Calculated properties

Task: estimate the ωB97M-V//ωB97X-D3(BJ) result for the gas-phase abstraction pathway from TaF5 + CH3 to TaF4 + CH3F.
Answer: ratio of the Eckart tunneling-corrected to the uncorrected rate constant for the highest TS at 100 °C 2.2, ratio of the Eckart tunneling-corrected to the uncorrected rate constant for the highest TS at 200 °C 1.6, ratio of the Eckart tunneling-corrected to the uncorrected rate constant for the highest TS at 300 °C 1.4 and ratio of the Eckart tunneling-corrected to the uncorrected rate constant for the highest TS at 400 °C 1.3

Q: What does ωB97M-V//ωB97X-D3(BJ) give for the gas-phase ligand exchange Ru(C2H5)Cp(CO)2 + Al(CH3)2Cl → RuCpCl(CO)2 + Al(C2H5)(CH3)2?
A: The ratio of the Eckart tunneling-corrected to the uncorrected rate constant for the highest TS at 100 °C is 1, the ratio of the Eckart tunneling-corrected to the uncorrected rate constant for the highest TS at 200 °C is 1, the ratio of the Eckart tunneling-corrected to the uncorrected rate constant for the highest TS at 300 °C is 1 and the ratio of the Eckart tunneling-corrected to the uncorrected rate constant for the highest TS at 400 °C is 1.

Task: estimate the ωB97M-V//ωB97X-D3(BJ) result for the gas-phase conversion of AlH(CH3)2 to Al(SiH3)(CH3)2 via silylation by SiH4 with release of H2.
Answer: ratio of the Eckart tunneling-corrected to the uncorrected rate constant for the highest TS at 100 °C 3, ratio of the Eckart tunneling-corrected to the uncorrected rate constant for the highest TS at 200 °C 1.9, ratio of the Eckart tunneling-corrected to the uncorrected rate constant for the highest TS at 300 °C 1.5 and ratio of the Eckart tunneling-corrected to the uncorrected rate constant for the highest TS at 400 °C 1.4

Q: What does ωB97M-V//ωB97X-D3(BJ) give for the gas-phase ligand exchange Cu(dmap)2 + Si2H6 → CuH(dmap) + CH3N(CH3)CH2CH(CH3)OSiH2SiH3 (dmap: 1-dimethylamino-2-propoxide)?
A: The ratio of the Eckart tunneling-corrected to the uncorrected rate constant for the highest TS at 100 °C is 1, the ratio of the Eckart tunneling-corrected to the uncorrected rate constant for the highest TS at 200 °C is 1, the ratio of the Eckart tunneling-corrected to the uncorrected rate constant for the highest TS at 300 °C is 1 and the ratio of the Eckart tunneling-corrected to the uncorrected rate constant for the highest TS at 400 °C is 1.

Q: What does ωB97M-V//ωB97X-D3(BJ) give for the homogeneous gas reaction of OsO4 with CO yielding OsO3 and CO2 by transfer of an oxygen atom (remark: spin-contaminated)?
A: The ratio of the Eckart tunneling-corrected to the uncorrected rate constant for the highest TS at 100 °C is 1.9, the ratio of the Eckart tunneling-corrected to the uncorrected rate constant for the highest TS at 200 °C is 1.5, the ratio of the Eckart tunneling-corrected to the uncorrected rate constant for the highest TS at 300 °C is 1.3 and the ratio of the Eckart tunneling-corrected to the uncorrected rate constant for the highest TS at 400 °C is 1.2.

Task: estimate the ωB97M-V//ωB97X-D3(BJ) result for the oxidative addition MoI4(g) + SiH4(g) → MoH(SiH3)I4(g).
Answer: Eckart transmission coefficient at 100 °C for the highest-energy transition state of the singlet path 1, Eckart transmission coefficient at 200 °C for the highest-energy transition state of the singlet path 1, Eckart transmission coefficient at 300 °C for the highest-energy transition state of the singlet path 1 and Eckart transmission coefficient at 400 °C for the highest-energy transition state of the singlet path 1

Q: What does ωB97M-V//ωB97X-D3(BJ) give for the gas-phase reaction Si(OCH3)3(CH2CH2CH3) + Si(OH)(NH2)3 → Si(NH2)3(OSi(OCH3)2(CH2CH2CH3)) + CH3OH (second reactant: a molecular model of a silanol on nitride; surface modeled: silicon nitride)?
A: The ratio of the Eckart tunneling-corrected to the uncorrected rate constant for the highest TS at 100 °C is 1.6, the ratio of the Eckart tunneling-corrected to the uncorrected rate constant for the highest TS at 200 °C is 1.3, the ratio of the Eckart tunneling-corrected to the uncorrected rate constant for the highest TS at 300 °C is 1.2 and the ratio of the Eckart tunneling-corrected to the uncorrected rate constant for the highest TS at 400 °C is 1.1.

Task: estimate the ωB97M-V//ωB97X-D3(BJ) result for the gas-phase reaction C6H5NH2 + SiCl(OSiH3)3 → HCl + Si(OSiH3)3(NHC6H5) (second reactant: a molecular model of a chloride; surface modeled: silica).
Answer: ratio of the Eckart tunneling-corrected to the uncorrected rate constant for the highest TS at 100 °C 1, ratio of the Eckart tunneling-corrected to the uncorrected rate constant for the highest TS at 200 °C 1, ratio of the Eckart tunneling-corrected to the uncorrected rate constant for the highest TS at 300 °C 1 and ratio of the Eckart tunneling-corrected to the uncorrected rate constant for the highest TS at 400 °C 1